single-silanol-terminated (101) surface of α-cristobalite SiO$_{2}$ with a hydroxyl density of 4.9 nm⁻², etch step (*O)3Ge(OH) + HCl(g) → (*O)3GeCl + H2O(g) (HCl replacing OH; Ge in place of the reacting Si atom), 1.63 nm² cell | HSE06-D3(BJ)//r2SCAN+rVV10 with a CCSD(T) cluster correction (remark: not checked against measurements) | pre-reaction adsorption energy (negative = favorable): -0.32 eV | E(separated products) − E(separated reactants): -0.11 eV | E(adsorbed products) − E(separated reactants): -0.45 eV | desorption energy E$_{des}$ of the volatile product: 0.34 eV
low-density amorphous InGaZnO$_{4}$ (5.24 g/cm³), O atom (neighbours Ga at 1.80 Å (which has 4 O), Zn at 1.92 Å (4 O), Zn at 1.94 Å (2 O); 2.68 Å from the defect) at an O vacancy (charge 0; the missing O was bonded to 1 Ga and 2 Zn; nearest metals Zn at 1.4 Å, Zn at 1.6 Å, Ga at 1.6 Å, Zn at 3.5 Å and Ga at 3.6 Å), 1 eV broadening, energy scale calibrated to ZnO's measured peak | r2SCAN with half a core hole (remark: such values missed their lab check; a learned potential made the glass) | O K-edge absorption onset at a cross section of 0.25 Mb: 531.89 eV | O K-edge XAS centroid (528–548 eV): 538.84 eV | 1st peak energy in O K-XANES (of 2 peaks): 534.4 eV | O K-edge photoabsorption peak location (no. 2 of 2): 536.8 eV